DFT results

* F$_2$O$_6$P$_2$Pt in P$\bar{3}$, n-type carriers: r²SCAN+SOC (remark: The electrons are so heavy that they may hop rather than move in bands, which the calculation assumes) Seebeck coefficient (1e+18 cm⁻³ doping, 300 K) -834 μV/K, Seebeck coefficient (1e+19 cm⁻³ doping, 300 K) -636 μV/K, Seebeck coefficient (1e+20 cm⁻³ doping, 300 K) -437 μV/K, Seebeck coefficient (1e+21 cm⁻³ doping, 300 K) -239 μV/K
* AlCu$_2$GaS$_2$Se$_2$ in C2, n-type carriers: HSE06+SOC peak relaxation-time-normalized power factor at 600 K with S at least 100 μV K⁻¹ in absolute value 4.7 ×10¹⁰ W/(m K² s), peak relaxation-time-normalized power factor at 900 K with S at least 100 μV K⁻¹ in absolute value 10 ×10¹⁰ W/(m K² s)
* h-boron nitride in P6$_3$/mmc, n-type carriers: r²SCAN+SOC Seebeck coefficient (1e+18 cm⁻³ doping, 600 K) -692 μV/K, Seebeck coefficient (1e+19 cm⁻³ doping, 600 K) -494 μV/K, Seebeck coefficient (1e+20 cm⁻³ doping, 600 K) -298 μV/K, Seebeck coefficient (1e+21 cm⁻³ doping, 600 K) -123 μV/K
* MgMnF6 in R-3, at 600 K: r²SCAN+U phonon thermal conductivity in the a direction inside one 100 nm grain 3.2 W/(m·K), intragranular κ$_{lat}$ along the b axis (grain size 100 nm) 3.2 W/(m·K), lattice thermal conductivity along the c axis within a single 100 nm grain 4.1 W/(m·K)